Formula & Symmetry & System & Method & Remark & Substitution energy [eV] \\
\hline
HfSb & P213, #198 & substitutional Nb on the Hf site, 1 of 16 replaced & HSE & doubtful: it includes the strain energy of another functional's geometry & 0.69 \\
Ni2Ge & P63/mmc, #194 & substitutional Co on the Ni site (14-fold site), 1 of 24 replaced & r2SCAN+rVV10 & - & 0.50 \\
TiGe3O8 & Pmmm & Al substituting for Ge (site 2 of 3), 1 in 9 & optPBE-vdW & doubtful: it includes the strain energy of another functional's geometry & -2.44 \\
Pd3Cu3In2 & Pmmm, #47 & substitutional Pt on the Pd site (site 2 of 3), 1 of 12 replaced & GAM & doubtful: it includes the strain energy of another functional's geometry & 0.01 \\
Ti3InS6 & P-3m1, #164 & substitutional O on the S site (site 1 of 3), 1 of 24 replaced & r2SCAN+rVV10 & - & -1.93 \\
VSnS2Se2 & P-3m1, #164 & substitutional In on the Sn site, 1 of 4 replaced & MACE-MPA-0 (machine-learned potential) & doubtful: it includes the strain energy of another functional's geometry & 0.01 \\
CaMg8 & I4/mmm, #139 & substitutional Li on the Mg site (next to 1 Ca and 11 Mg), 1 of 24 replaced & r2SCAN+D3(BJ) & - & -0.02 \\
YScIn6 & P4/mmm, #123 & substitutional Pb on the In site (next to 8 In and 4 Y), 1 of 24 replaced & SevenNet-0 (machine-learned potential) & - & 0.18 \\
Si7C & I-42m, #121 & substitutional N on the C site, 1 of 8 replaced & PET-OMAD-S (machine-learned potential) & - & -0.53 \\
Pb5SnSSe5 & P1, #1 & substitutional Sb on the Pb site (site 4 of 5), 1 of 15 replaced & PET-OMAD-S (machine-learned potential) & - & 0.90 \\
Zn3Sb2 & P-1 & Te substituting for Sb (site 2 of 2), 1 in 12 & HSE & doubtful: it includes the strain energy of another functional's geometry & 0.35 \\
Ga7AlN5As3 & P1, #1 & substitutional P on the N site (site 3 of 5), 1 of 10 replaced & GGA-PBEsol & doubtful: it relaxed to a cell whose proportions differ from the given one's by over 8% & 0.21 \\
Cu2Ti3CrS8 & R-3m & Te substituting for S (next to 1 Cu and 3 Ti), 1 in 16 & HSE & not the ground state; doubtful & 1.49 \\
Ti2Pd3 & C2/m, #12 & substitutional Al on the Pd site (next to 7 Pd and 5 Ti), 1 of 18 replaced & HSE & - & 0.22 \\
Sc3SnO & C2/m, #12 & substitutional Mn on the Sn site, 1 of 6 replaced & WC & doubtful: it includes the strain energy of another functional's geometry & 1.28 \\
La2Ti2SiO9 & C2/m, #12 & substitutional Cd on the Ti site (site 1 of 2), 1 of 4 replaced & r2SCAN+rVV10 & doubtful: it includes the strain energy of another functional's geometry & 10.51 \\
Pd2Bi & P-62m, #189 & substitutional Ag on the Pd site (13-fold site), 1 of 18 replaced & GGA-PBEsol & - & 0.56 \\
La2Cu3MnGe4 & C222 & Si substituting for Ge (site 1 of 3), 1 in 12 & GGA-PBEsol & - & -0.03 \\
CuNb2Se6 & - & S substituting for Se (site 2 of 3) in a sheet, 1 in 18 & MACE-MPA-0 (machine-learned potential) & - & -0.17 \\
diamond cubic Sn & - & substitutional Lu dopant, 1 of 32 replaced & SG4 & doubtful: it includes the strain energy of another functional's geometry & 1.15 \\
NH4At & P-43m & O substituting for N, 1 in 8 & r2SCAN+rVV10 & - & 3.83 \\
TiO2-II & Pbcn & As substituting for Ti, 1 in 8 & r2SCAN+D3(BJ)-ATM & - & 7.12 \\
La2Rh3ZnP4 & P-4m2, #115 & substitutional Li on the Zn site, 1 of 4 replaced & PET-MAD-S 1.6 (machine-learned potential) & - & -0.91 \\
Cd7Se6Te & R3m, #160 & substitutional Cu on the Cd site (site 5 of 7), 1 of 21 replaced & r2SCAN+D3(BJ)-ATM & doubtful: it includes the strain energy of another functional's geometry & 1.77 \\